{"compound": "a-InGaZnO4 (cooling rate 270 K/ps)", "system": "Ga atom (bonded to 4 O; 3.12 Å from the defect) at an O vacancy holding two H (charge 0; as two H on metals; the missing O was bonded to 2 In and 2 Zn; nearest metals Zn at 1.8 Å, Zn at 2.0 Å, In at 2.2 Å, Ga at 3.4 Å and Ga at 3.5 Å)", "method": "HSE06 on r2SCAN geometries", "remark": "such values missed their lab check; a learned potential made the glass; includes a lasting rearrangement of the glass", "⁷¹Ga QCC (C_Q) [MHz]": 15.9}